Simulation summary

Pb2PtPuO6 (space group C2/m) by HSE06 hybrid DFT -> computed E_gap 1.41 eV
C1 Np1 O5 Tl1 (space group P6_3/mmc) by HSE06 hybrid DFT -> computed E_gap 4.04 eV
LiHoF4 (holmium lithium fluoride) (space group I4_1/a) by HSE06 hybrid DFT (remark: 4f levels left out) -> computed E_gap 10.28 eV
Fe1 Ge2 Mg2 Ru1 (space group Ibam) by HSE06 hybrid DFT -> computed E_gap 0.00 eV
SrRhGa11 (space group C2/m) by r2SCAN meta-GGA -> computed E_gap 0.00 eV
C14H14N8NiO2 (space group P2_1/c) by HSE06 hybrid DFT -> computed E_gap 2.89 eV
C11H10N2O5 (space group P-1) by HSE06 hybrid DFT -> computed E_gap 3.55 eV
Li1 Ni1 Sc1 Sn1 (space group F-43m) by r2SCAN meta-GGA -> computed E_gap 0.54 eV
LuCo2CmO6 (space group Pmc2_1) by r2SCAN+U -> computed E_gap 1.25 eV
Cd2 S1 Te1 (space group P3m1) by HSE06 hybrid DFT -> computed E_gap 0.89 eV
C10H4F2O2S (space group Pnma) by r2SCAN+rVV10 -> computed E_gap 3.49 eV
C8H9NO2 (space group P2_1/c) by HSE06 hybrid DFT -> computed E_gap 3.83 eV
Cl1 Li1 Na2 O1 (space group P4/mmm) by HSE06 hybrid DFT -> computed E_gap 4.55 eV
Ba6 Br2 I3 Rh1 (space group C2/m) by r2SCAN+rVV10 -> computed E_gap 0.00 eV
Ac1 Br1 Pd1 (space group P-3m1) by HSE06 hybrid DFT -> computed E_gap 0.74 eV
Ca3 N6 Tm2 U1 (space group C2/m) by HSE06 hybrid DFT (remark: 4f levels left out) -> computed E_gap 2.80 eV
Au2 Ca3 Zn9 (space group Immm) by r2SCAN meta-GGA -> computed E_gap 0.00 eV
Br4 Cl2 Cs2 V1 (space group Fmmm) by HSE06 hybrid DFT -> computed E_gap 1.59 eV
As1 Au2 K4 Sb1 (space group Amm2) by HSE06 hybrid DFT -> computed E_gap 1.51 eV
cubic perovskite CsCaCl3 (space group Pm-3m) by HSE06 hybrid DFT -> computed E_gap 6.85 eV
Br2 Pa2 Rb3 S5 (space group I4/mmm) by r2SCAN+rVV10 -> computed E_gap 0.00 eV
C18H12Br2O2 (space group P2_1) by HSE06 hybrid DFT -> computed E_gap 2.57 eV
Fr2O2 (francium peroxide) (space group Immm) by HSE06 hybrid DFT -> computed E_gap 2.54 eV
Br8 In1 Na2 U1 (space group P2/m) by HSE06 hybrid DFT -> computed E_gap 1.15 eV
Bi1 Fr2 I6 Li1 (space group Fm-3m) by HSE06 hybrid DFT -> computed E_gap 2.79 eV
F8 Fr3 Te1 (space group I-42m) by HSE06 hybrid DFT -> computed E_gap 1.39 eV
YCmCl6 (space group C2) by HSE06 hybrid DFT -> computed E_gap 5.57 eV
Eu2 Ge1 Se4 (space group P2_1/m) by HSE06 hybrid DFT -> computed E_gap 1.53 eV
Rb3 Te4 U1 (space group P2/c) by r2SCAN+rVV10 -> computed E_gap 0.85 eV
C14H14O2S (space group Pc) by HSE06 hybrid DFT -> computed E_gap 4.78 eV
Na2NbF7 (sodium heptafluoroniobate(V)) (space group C2/c) by r2SCAN meta-GGA -> computed E_gap 5.45 eV
RbCrP2Se2S5 (space group C2) by HSE06 hybrid DFT -> computed E_gap 2.81 eV